DFT results

PBEsol gives LiCaRhSn in F4̄3m a formation energy of -0.52 eV/atom. r2SCAN+rVV10 predicts that Mn₃SbO₆ in P1 has a formation energy of -1.92 eV/atom. r²SCAN predicts that La2Hg2O2Te3 in I-4m2 has a formation energy of -1.88 eV/atom. r²SCAN predicts that NaFe(SeO₄)₂ in C2/m has a formation energy of -1.11 eV/atom. r²SCAN predicts that Sc₃Ni₃GeAs₂ in P6̄2m has a formation energy of -1.00 eV/atom. r²SCAN predicts that anti-K2NiF4-type Ca₄As₂O (spin-paired calculation) has a formation energy of -1.95 eV/atom. r²SCAN predicts that Rb₂Sr₂PbTe in P4mm has a formation energy of -0.88 eV/atom. r²SCAN predicts that ScZr₂Sb in P4₂/mmc has a formation energy of -0.48 eV/atom.